Calculated properties

Ga4AlN2Sb3 in R3m, No. 160
functional: DFT-r2SCAN
density of electronic states g(E) within roughly 0.2 eV on either side of the Fermi level: 0.137 states/eV per atom

Pd2CuSn in P4/mmm, No. 123
functional: LDA (VWN)
density of electronic states g(E) within roughly 0.2 eV on either side of the Fermi level: 0.394 states/eV per atom
Fermi-surface average of v_F: 6.781 10⁵ m/s

V2SiGe in Pmmm
functional: revTPSS
density of electronic states g(E) within roughly 0.2 eV on either side of the Fermi level: 0.709 states/eV per atom
Fermi-surface average of v_F: 4.227 10⁵ m/s

Sr2MgNbO6 in C2/m, No. 12, +3% biaxial strain in (001), no Poisson relaxation
functional: vdW-DF-cx
density of electronic states g(E) within roughly 0.2 eV on either side of the Fermi level: 0.642 states/eV per atom

CoNi2Si2 in I4/mmm, on the lattice of WNi2Si2
functional: rSCAN
density of electronic states g(E) within roughly 0.2 eV on either side of the Fermi level: 0.444 states/eV per atom
spin polarisation near the Fermi level: -12.98 %
largest local magnetic moment (spin contribution): 1.934 μ_B

W3B4 in Immm, No. 71
functional: WC
density of electronic states g(E) within roughly 0.2 eV on either side of the Fermi level: 0.378 states/eV per atom

BaAg2GeSSe3 in Cm, No. 8
functional: DFT (LDA)
density of electronic states g(E) within roughly 0.2 eV on either side of the Fermi level: 0.015 states/eV per atom

La3Pt3InGaSn in Pm, No. 6, -4.5% biaxial strain in (100), no Poisson relaxation
functional: r2SCAN+SOC
density of electronic states g(E) within roughly 0.2 eV on either side of the Fermi level: 0.505 states/eV per atom

CdCrRh2 in P4/mmm
functional: DFT-r2SCAN
remark: doubtful: a missing or small moment may come from starting with too little spin, or none
density of electronic states g(E) within roughly 0.2 eV on either side of the Fermi level: 0.821 states/eV per atom
G_VRH: 89.64 GPa
isotropic Young's modulus in the Voigt–Reuss–Hill (VRH) scheme: 233.4 GPa
elastic tensor component C11: 363.8 GPa
elastic tensor component C12: 91.57 GPa
elastic tensor component C13: 144.4 GPa

Sc2CdGa2 in P4/mbm
functional: optB88-vdW
density of electronic states g(E) within roughly 0.2 eV on either side of the Fermi level: 0.662 states/eV per atom

CoPtNi in P3m1, No. 156, +3% biaxial strain in (11-20), no Poisson relaxation
functional: DFT-r2SCAN
density of electronic states g(E) within roughly 0.2 eV on either side of the Fermi level: 1.036 states/eV per atom
Fermi-surface average of v_F: 3.624 10⁵ m/s
spin polarisation near the Fermi level: -68.98 %
largest local magnetic moment (spin contribution): 2.063 μ_B

HfNbSe2Te2 in C2/m
functional: rev-vdW-DF2
density of electronic states g(E) within roughly 0.2 eV on either side of the Fermi level: 0.501 states/eV per atom

Mn8Al in I4/mmm
functional: DFT-PBEsol
density of electronic states g(E) within roughly 0.2 eV on either side of the Fermi level: 1.476 states/eV per atom
spin polarisation near the Fermi level: 52.17 %
largest local magnetic moment (spin contribution): 1.319 μ_B

Co2Pd2GaSb in P-6m2, No. 187
functional: DFT-PBEsol
density of electronic states g(E) within roughly 0.2 eV on either side of the Fermi level: 0.771 states/eV per atom

Ru2CuAl6 in C2/m, No. 12
functional: DFT (LDA)
density of electronic states g(E) within roughly 0.2 eV on either side of the Fermi level: 0.209 states/eV per atom

CdGa2HfO6 in P-6m2, No. 187
functional: DFT-PBEsol
density of electronic states g(E) within roughly 0.2 eV on either side of the Fermi level: 0.103 states/eV per atom